[HSE12s] chromium aluminum carbide Cr2AlC in R-3m, no. 166, (11-20) surface plane, 7.0 Å thick film: D(E) averaged from about 0.2 eV below to about 0.2 eV above EF = 0.295 states/eV per atom, DOS spin polarization near EF = 7.02 %, max. atomic spin moment ms = 3.058 μ_B
[DFT-PBEsol] zirconium titanium silicide Zr2TiSi2 in P4/mbm, no. 127 (remark: without LO-TO splitting): highest optical phonon frequency at Γ = 429 1/cm
[DFT-HSE06] intermetallic Mg2IrZn2 in C2/c, no. 15: D(E) averaged from about 0.2 eV below to about 0.2 eV above EF = 0.304 states/eV per atom
[DFT (LDA)] W5MoN6 in P3m1, Nb substituting for W (site 5 of 5), 1 in 20 (remark: doubtful: it includes the strain energy of another functional's geometry): ΔE_sub = -0.9 eV
[SevenNet-0 (machine-learned potential)] intermetallic PtCu2 in I41/amd, no. 141, (001) surface plane, 11.1 Å thick film: surface energy = 1.7 J m-2
[PET-OMat-S (machine-learned potential)] La3YSb4 in Cmmm: arithmetic mean of the Voigt and Reuss shear moduli = 26.57 GPa, Young's modulus (Voigt–Reuss–Hill average) = 67.93 GPa, VRH Poisson's ratio = 0.278, polycrystalline longitudinal sound velocity = 3.767 km/s, aggregate shear-wave velocity VS = 2.087 km/s, ΘD (elastic) = 214.1 K
[HSEsol] intermetallic TiNb5 in Cmmm, no. 65, (100) surface plane, 6.9 Å thick film: calculated bandgap energy = 0.0 eV
[r²SCAN+D3(BJ)-ATM] magnesium molybdenum oxide MgMo2O5 in Cmcm, no. 63, sulfur substitutional on oxygen (next to 1 Mg and 3 Mo), site fraction 1/30 (remark: doubtful: the cells may differ in a second way, such as a distortion that only some of them made, so their differences needn't come from the stated change): D(E) averaged from about 0.4 eV below to about 0.4 eV above EF = 0.327 states/eV per atom
[DFT-r2SCAN] FeRhPd in P4/nmm, (110) surface, 5.7 Å film: net magnetization = 1.4 Bohr magnetons per atom
[r²SCAN+D3(BJ)-ATM] zirconium titanium selenide ZrTiSe4 in P2/m, no. 10, tantalum substitutional on zirconium, site fraction 1/4: D(E) averaged from about 0.4 eV below to about 0.4 eV above EF = 0.358 states/eV per atom
[DFT-r2SCAN] TiNbCo6 in Fm-3m, Zr substituting for Ti, 1 in 4: D(E) averaged from about 0.4 eV below to about 0.4 eV above EF = 0.983 states/eV per atom
[DFT-r2SCAN] intermetallic W2PtPd3 in Pmm2, no. 25, (110) surface plane, 9.0 Å thick film: surface energy = 2.1 J m-2
[DFT-r2SCAN] intermetallic LaY4Au5, slab cut parallel to the (110) plane, ca. 10 Å thick, outermost gold exchanged for nickel: calculated bandgap energy = 0.0 eV
[DFT-PBEsol] SnGeSb3O10 in C2, no. 5 (remark: doubtful: the average over energy may be far from the value at the Fermi level itself, and can even change the other way): D(E) averaged from about 0.4 eV below to about 0.4 eV above EF = 0.175 states/eV per atom
[DFT-r2SCAN] manganese titanium sulfide Mn2TiS4 in Cm, no. 8, (010) surface plane, 4.8 Å thick film (remark: doubtful): surface energy = 0.6 J m-2
[HISS] magnesium iridium aluminum boride Mg2Ir5AlB2 in P4/mbm, no. 127, neutral carbon interstitial defect, 40-atom simulation cell: D(E) averaged from about 0.4 eV below to about 0.4 eV above EF = 0.159 states/eV per atom
[DFT-PBEsol] intermetallic Ti9AlGa5 in Cm, no. 8: net magnetization = 0.1 Bohr magnetons per atom
[r²SCAN+D3(BJ)] WVS4 in Cm, sheet, 2 layers: D(E) averaged from about 0.2 eV below to about 0.2 eV above EF = 0.440 states/eV per atom
[DFT-PBEsol] Ag3As2O8 in P-1, no. 2, neutral silver monovacancy (5-fold site), 26-atom simulation cell: D(E) averaged from about 0.4 eV below to about 0.4 eV above EF = 0.289 states/eV per atom
[MS1] ZrNb2MoN4 in P3m1: D(E) averaged from about 0.4 eV below to about 0.4 eV above EF = 0.345 states/eV per atom
[DFT-HSE06] silver indium telluride AgInTe2 in I-42d, no. 122, cadmium substitutional on indium, site fraction 1/8: calculated maximum bandgap in the neighbourhood of the Fermi energy = 0.957 eV, calculated energy of the lowest unoccupied state relative to the highest occupied state = 0.000 eV; vs experiment: undoped AgInTe2 (I-42d): band gap = 1.0 eV (approximate)
[DFT-PBEsol] iron gallium sulfide Fe2Ga2S5, 2D form (remark: doubtful: the cells may be in different spin or electronic states, so their differences needn't come from the stated change): D(E) averaged from about 0.4 eV below to about 0.4 eV above EF = 0.417 states/eV per atom
[GAM] lanthanum zinc oxide La4Zn2O in I4/mmm, no. 139, (001) surface plane, 7.3 Å thick film: work function φ = 2.2 eV
[DFT-HSE06] lithium nickel oxide Li2NiO3 in C2/m, no. 12, copper substitutional on nickel, site fraction 1/8: calculated maximum bandgap in the neighbourhood of the Fermi energy = 1.657 eV, calculated energy of the lowest unoccupied state relative to the highest occupied state = 1.657 eV, cell spin magnetic moment = 1 μ_B, max. atomic spin moment ms = 0.485 μ_B
[DFT-PBEsol] intermetallic Ru4Ir5Co3 in P3m1, no. 156 (remark: doubtful): cell spin magnetic moment = 11.86 μ_B
[DFT-HSE06] PdAu8Zn6 in R-3, (0001) surface, 10.6 Å film (remark: doubtful): D(E) averaged from about 0.2 eV below to about 0.2 eV above EF = 0.221 states/eV per atom
[optB86b-vdW] niobium selenide NbSe2 in P63/mmc, no. 194, platinum substitutional on niobium (site 2 of 2), site fraction 1/16 (remark: doubtful: it includes the strain energy of another functional's geometry): ΔE_sub = 2.2 eV
[r²SCAN-L] CaIrO3-type MgSiO3, lutetium substitutional on magnesium, site fraction 1/6: calculated maximum bandgap in the neighbourhood of the Fermi energy = 4.782 eV, calculated energy of the lowest unoccupied state relative to the highest occupied state = 0.000 eV; vs experiment: undoped MgSiO3 (enstatite, Pbca): band gap = 8.8 eV (300 K, normal-incidence specular reflectance)
[DFT-HSE06] spinel Ni2GeO4: calculated maximum bandgap in the neighbourhood of the Fermi energy = 3.720 eV, calculated energy of the lowest unoccupied state relative to the highest occupied state = 3.720 eV, max. atomic spin moment ms = 1.738 μ_B; vs experiment: ordered moment = 2.2 μB (spinel, for Ni, neutron diffraction)
[DFT-HSE06] Tl2CdGeSe4 in I-42m, no. 121, (001) surface plane, 6.7 Å thick film: calculated Eg (direct) = 0.598 eV; vs experiment: bulk Tl2CdGeSe4 (tetragonal, I-42m): band gap = 1.71 eV
[optB88-vdW] Rb2MoO2S2 in C2/c, no. 15: calculated bandgap energy = 2.3 eV
[PBEsol+DMFT] indium manganese titanium sulfide In2MnTi2S6 in C2/m, no. 12: maximum dynamically screened moment of a d shell in the paramagnetic state = 4.632 μ_B, highest instantaneous on-site magnetic moment of the d electrons = 4.673 μ_B